{"compound": "CH₃CH₂OH(ad) → CH₃CH₂O(ad) + H(ad) on EtCp/Rh(111) (EtCp precoverage 1.9 × 10¹⁴ cm⁻²)", "system": "1.57 nm² cell", "method": "r²SCAN+rVV10//rev-vdW-DF2", "remark": "the same calculation in rev-vdW-DF2 missed its lab check on clean surfaces' barriers; the slab's lower magnetic state isn't used", "activation barrier relative to the adsorbed reactant [eV]": 0.58, "E_a,rev (from separately adsorbed products) [eV]": 0.88}
{"compound": "HfF4(100)", "system": "reaction Hf(NH2)* + 3 F* → Hf vacancy + HfF3(NH2)(g) at a top Hf atom (originally bonded to 6 F), 1.52 nm² cell", "method": "rev-vdW-DF2//r²SCAN+rVV10", "remark": "not checked against measurements", "desorption energy of the volatile etch product [eV]": 3.13}
{"compound": "amorphous Ga-Zn-O with Ga:Zn = 1:2", "system": "Zn atom (bonded to 4 O; 2.73 Å from the defect) at an O vacancy (charge +2; the missing O was bonded to 3 Zn; nearest metals Zn at 2.1 Å, Zn at 2.7 Å, Zn at 2.7 Å, Ga at 3.2 Å and Zn at 3.3 Å)", "method": "HSE06 on r²SCAN geometries", "remark": "such values missed their lab check; a learned potential made the glass; includes a lasting rearrangement of the glass; the sign means little, as η is near 1", "electric quadrupole interaction constant C_Q(⁶⁷Zn) [MHz]": -32.0}
{"compound": "diffusion of the interstitial H along the Σ5 (001) twist grain boundary in diamond-cubic Si", "system": "charge +1", "method": "r2SCAN", "remark": "not checked against measurements; no finite-size charge correction", "energy barrier to migration along [310] [eV]": 1.19, "energy barrier to migration along [1̄30] [eV]": 0.98, "migration barrier along the easiest direction, referenced to bulk [eV]": 0.50}
{"compound": "Q³ α-cristobalite SiO₂(101) surface (4.9 SiOH nm⁻²)", "system": "band of the O-H stretch of weakly hydrogen-bonded OH bonded to Si (the higher in wavenumber of 2 such; 3 modes per cell) at the reacting site before the step Al-O-H* + HfCl4 → Al-O-HfCl3* + HCl (earlier: AlMe3 monomer binds at O-H and loses Me as CH4, then H2O replaces the grafted group's Me with OH, releasing CH4 (twice)), 1.6 nm² cell", "method": "r²SCAN+rVV10", "⟨d⟩ of the stretching bonds [Å]": 0.964, "interatomic force constant along the bond axis, from the Cartesian Hessian [eV/Å²]": 49.0, "length of the H···O hydrogen bond [Å]": 2.52}
{"compound": "amorphous In-Ga-O with In:Ga = 1:2", "system": "Ga atom (bonded to 4 O; 3.75 Å from the defect) at interstitial H (charge +1; as a hydroxyl; nearest metals Ga at 2.5 Å, In at 2.6 Å, Ga at 2.7 Å, Ga at 2.8 Å and In at 3.2 Å)", "method": "r2SCAN", "remark": "such values missed their lab check; a learned potential made the glass", "C_Q(⁷¹Ga) [MHz]": 12.4, "asymmetry parameter η of the electric field gradient tensor": 0.73}
{"compound": "hydroxylated α-Al₂O₃(0001) (15.3 bridging OH/nm²)", "system": "band of the O-H stretch of hydrogen-bonded OH bonded to two Al (3 modes per cell) at the reacting site after the step O-H* + SiCl4 → O-SiCl3* + HCl, 1.4 nm² cell", "method": "r²SCAN+rVV10", "remark": "such values missed their lab check in r2SCAN+rVV10; the product may have lower forms", "harmonic wave number of the lowest-energy mode in the band [1/cm]": 3771, "highest harmonic frequency in the band [1/cm]": 3826, "harmonic frequency (E ⊥ surface) [1/cm]": 3796, "harmonic wavenumber for an electric field parallel to the surface [1/cm]": 3789}
{"compound": "amorphous In-Zn-O with In:Zn = 1:3", "system": "O atom (bonded to 3 Zn; to 4 Zn without the defect; 3.19 Å from the defect) at an O vacancy holding two H (charge 0; as two H on metals; the missing O was bonded to 4 Zn; nearest metals Zn at 1.7 Å, Zn at 2.0 Å, Zn at 2.5 Å, Zn at 3.1 Å and Zn at 3.4 Å)", "method": "r2SCAN", "remark": "such values missed their lab check; a learned potential made the glass; includes a lasting rearrangement of the glass", "electric quadrupole coupling constant C_Q of the O-17 nucleus [MHz]": 4.97, "asymmetry parameter η of the electric field gradient tensor": 0.33}
{"compound": "a regular Ge-O bond near the interface of GeO2 on Ge(001)", "system": "1.4 Å into the amorphous GeO2 from interface 1, total charge 0, reaction: among the atoms of Ge-O + H2O, a step that breaks Ge-O and O-H and forms Ge-O and O-H", "method": "RPBE + transition-state theory with a kT/h prefactor", "remark": "one path at one site in one model; a more direct path may be much lower; more than one step, with one saddle converged; not checked against measurements", "log10 k_f (k_f in s⁻¹, ZPE-corrected) at 125 °C": 3.9, "log10 k_f (k_f in s⁻¹, ZPE-corrected) at 400 °C": 7.8, "log10(k_rev/s⁻¹) with zero-point energy correction at 125 °C": 9.6, "log10(k_rev/s⁻¹) with zero-point energy correction at 400 °C": 11.2}
{"compound": "otherwise clean Ge(001)-(2×1) surface", "system": "reaction SiCl3* → SiCl2* + Cl* (decomposition of an adsorbed fragment; the group's Cl moves to a surface Ge atom that is bonded to its site, and its Si atom bonds to a surface Ge atom that is bonded to its site) at neighbouring atoms of two dimers in one row (Ge-SiCl3 and Ge-Cl), 2.56 nm² cell", "method": "HSE06-D3(BJ)//r²SCAN+rVV10", "remark": "r2SCAN+rVV10 missed its lab check on barriers; a state with two lone dangling bonds may have a lower, spin-polarized form", "activation energy [eV]": 1.03, "reverse barrier [eV]": 0.62}
{"compound": "c-BN:Ge (F-43m) with Ge_N on 1.56% of N sites, 1.3×10²¹ cm⁻³", "system": "periodic array of neutral dopants, at the undoped r2SCAN lattice, site symmetry 3m, no spin-orbit coupling", "method": "HSE06 on r²SCAN geometries", "remark": "not checked against measurements; another form is close in energy, and other methods may prefer it", "calculated mean energy of the second-lowest majority-spin Ge p level in the gap (above the valence band edge) [eV]": 1.84, "calculated bottom of the second-lowest majority-spin Ge p level in the gap (above the valence band edge) [eV]": 1.72, "calculated top of the second-lowest majority-spin Ge p level in the gap (above the valence band edge) [eV]": 2.01, "filling of the second-lowest majority-spin Ge p level in the gap [%]": 100, "share on Ge of the second-lowest majority-spin Ge p level in the gap [%]": 33}
{"compound": "aqueous TiF₃-OTi(OH)₃ + HCl reaction (Ti–O cleavage, TiO₂ cluster model)", "system": "3 further explicit waters, etchant at 1 mol/L, its parts already together, a path on which the metal first binds the new group", "method": "ωB97M-V/SMD//B3LYP-D4", "remark": "this method missed its lab check; a structure keeps a stray imaginary mode; includes the metal's uptake of water; the metal may hold too few waters; forms with a further bridge, which can be much lower, were left out", "G_rel of intermediate 2 after coordination of a new non-water ligand to the metal and before bond cleavage (25 °C, reference: separated reactants) [kJ/mol]": -35.6}
{"compound": "hydroxylated monoclinic (1̄11) HfO₂ with surface densities of 2.3 × 10¹⁴ cm⁻² terminal OH, 2.3 × 10¹⁴ cm⁻² bridging OH and 2.3 × 10¹⁴ cm⁻² H₂O", "system": "surface O atom (bonded to H and 3 Hf; donating an H bond to O; 1.5 Å below the adsorbate-free surface's top heavy atom) beside reacted acetylacetone (enol) (split into C5H7O2 (on Hf) and H (on O)), coverage 0.76 per nm²", "method": "r²SCAN+rVV10", "remark": "other products may be lower", "oxygen–hydrogen bond length [Å]": 0.99, "length of the shortest oxygen–hafnium bond [Å]": 2.24, "max. O-Hf bond distance [Å]": 2.37, "H···O distance as donor D in D–H···O [Å]": 1.83}
{"compound": "amorphous form of Ga₂O₃", "system": "O atom (bonded to 3 Ga at 1.84 to 1.94 Å) (the 3rd highest in coupling of 3 such), defect-free, quenched sample 5", "method": "HSE06 on r²SCAN geometries", "remark": "such values missed their lab check; a learned potential made the glass", "electric quadrupole coupling constant C_Q of the O-17 nucleus [MHz]": -4.93}
{"compound": "aqueous reaction SiF₂NH(SiH₂NH)₃ (ring cluster model of silicon nitride) + HF₂⁻ with Si–N cleavage at SiF₂-NH", "system": "3 further explicit waters, etchant at 1 mol/L, associative path", "method": "r²SCAN-D4/SMD//B3LYP-D4", "remark": "this method missed its lab check", "Gibbs energy change ΔG for forming the prereaction complex from the separated reactants at 25 °C [kJ/mol]": 14.7, "first transition-state free energy referenced to the reactants at infinite separation (silicon–fluorine bond formation, 25 °C) [kJ/mol]": 28.7, "Gibbs free energy of the first intermediate (adduct) relative to the separated reactants at 25 °C [kJ/mol]": -4.7, "Gibbs free energy of TS2 (2 H transfers) relative to the separated reactants at 25 °C [kJ/mol]": 6.5, "G(INT2, adduct) − G(separated reactants) at 25 °C [kJ/mol]": -9.5, "ΔG(separated reactants → adduct IM3) at 25 °C [kJ/mol]": -6.3}
{"compound": "short-circuited RuAl(110)/Hf₀.₅Zr₀.₅O₂(001)/RuAl(110) capacitor with a ferroelectric Pca2_1 film", "system": "8 cation planes thick, ordered alloy, CsCl-type RuAl strained to fit the film, abrupt single-domain model, polarization counted from cubic fluorite, with 1/2 O removed and 1/2 N added for each outermost cation at its top interface, polarized toward the top interface, at the interface that the polarization points toward", "method": "r²SCAN+rVV10", "remark": "not checked against measurements", "film–electrode spacing, measured from the outermost cations to the first electrode plane [Å]": 2.41, "Δz_buckling (first electrode layer) [Å]": 0.39, "Bader charge per unit area of the electrode half nearer the interface [e/nm²]": 1.53, "average Bader charge of the film's outermost N atoms [e]": -1.68, "average Bader charge of the film's outermost O atoms [e]": -1.30, "largest outward offset of the film's N from its terminal cation layer [Å]": 1.13}
{"compound": "B1 SrO with 8 substitutional Ba on the Sr sublattice per 16-formula-unit supercell", "system": "one quasi-random cell, stress-free, space group P1", "method": "HSE06 on r²SCAN+rVV10 geometries", "remark": "not checked against measurements", "calculated band gap [eV]": 3.67}
{"compound": "polar orthorhombic (Pca21) HfO2 with La on 6.25% of the cation sites and compensating vacancies on 1.56% of the O sites", "system": "(111) film at +1% biaxial strain, one quasi-random Hf30La2O63 cell, uniform polarization reversal with the polar and spacer layers swapping roles", "method": "r2SCAN", "remark": "not checked against measurements", "energy barrier to polarisation reversal, ΔE_b [meV per formula unit]": 55.6, "end-point energy difference of the switching path (final minus initial) at fixed dopant arrangement [meV per formula unit]": 21.7, "spontaneous polarization P_s (half the switched charge along c) [μC cm⁻²]": 41.2}
{"compound": "amorphous mixed oxide of indium, gallium and zinc in the atomic proportions 1:4:1", "system": "O atom (bonded to 1 In and 2 Ga; 3.18 Å from the defect) at interstitial H (charge -1; as a hydroxyl; nearest metals Ga at 2.3 Å, Zn at 2.6 Å, Ga at 2.6 Å, In at 2.8 Å and Zn at 2.9 Å)", "method": "LAK on r²SCAN geometries", "remark": "such values missed their lab check; a learned potential made the glass; metals trap two of the electrons, and in HSE06 such forms are almost never as stable as charge +1; includes a lasting rearrangement of the glass", "electric quadrupole coupling constant C_Q of the O-17 nucleus [MHz]": 4.49}
{"compound": "hydroxylated, reconstructed tetragonal SrTiO₃(001) with a SrO termination, twofold Sr-bridging OH and lattice OH, following replacement of 0.8 OH per nm² by F", "system": "1.21 nm² cell", "method": "rev-vdW-DF2//r²SCAN+rVV10", "modification-induced vacuum level shift, measured against the potential deep inside the slab [eV]": 0.27}
{"compound": "wurtzite ZnO alloyed with Na and In at 16.7% and 16.7% of the cation sites, respectively", "system": "stress-free, one quasi-random Zn32Na8In8O48 cell, single domain", "method": "r²SCAN+rVV10", "remark": "the gap is narrow, which makes responses unsure", "frozen-ion piezoelectric constant e33 [C m⁻²]": -0.46, "ionic contribution to the piezoelectric coefficient e33 [C m⁻²]": 2.19, "frozen-ion elastic constant C33 [GPa]": 266}
{"compound": "amorphous In-Zn oxide (In:Zn = 1:5)", "system": "O atom (bonded to 1 In and 3 Zn; 2.82 Å from the defect) at two interstitial H from a split H2 (charge 0; as one H on metal and a hydroxyl; the metals nearest to either H are Zn at 1.7 Å, Zn at 1.7 Å, Zn at 2.3 Å, Zn at 2.4 Å and Zn at 2.6 Å)", "method": "r2SCAN", "remark": "such values missed their lab check; a learned potential made the glass", "electric quadrupole coupling constant C_Q of the O-17 nucleus [MHz]": 1.50, "asymmetry parameter η of the electric field gradient tensor": 0.61}
{"compound": "fluorine-terminated m-HfO₂(1̄11) with a F surface density of 18.3 nm⁻²", "system": "reaction Hf(OCH3)2* + F* + CH3OH(g) → Hf(OCH3)3* + HF(g) at a top Hf atom (originally bonded to 6 F; already out on the surface, 6.3 Å from its lattice site), in a rebuilt form of the surface, 1.31 nm² cell", "method": "RPBE//r²SCAN+rVV10", "remark": "not checked against measurements; includes a rearrangement of the surface; the surface has many rebuilt forms, and lower ones may exist; the surface is metastable, as it has a lower form", "reaction energy ΔE for taking up the ligand [eV]": 0.44}
{"compound": "a shorted capacitor of polar (Pca21) HfO2 (001) between Ti-ended TiN(111) electrodes", "system": "8 cation planes thick, rock-salt TiN strained to fit the film, abrupt single-domain model, polarization counted from cubic fluorite, with 1/2 O removed and 1/2 N added for each outermost cation at its top interface, polarized away from the top interface", "method": "r²SCAN+rVV10", "remark": "not checked against measurements", "P_⊥(mid-film)/P_⊥(bulk) [%]": 95}